Calculated properties

DFT (PBEsol) predicts that AlCuIrRu (space group P3m1) has a theoretical band-gap energy of 0.00 eV.
HSE06@PBE predicts that wurtzite ZnS (space group P63mc) (+0.75% biaxial strain in the (0001) plane) has a theoretical band-gap energy of 3.47 eV. When unstrained ZnS (2H, P63mc) is measured, the band gap is 3.91 eV (2 K, gap at Gamma).
PBEsol0 predicts that GeHfNi (space group F4̄3m) (using the TiNiGe cell parameters) has a theoretical band-gap energy of 1.55 eV.
PW91 predicts that MgAu2 (space group Fd-3m) has a theoretical band-gap energy of 0.00 eV.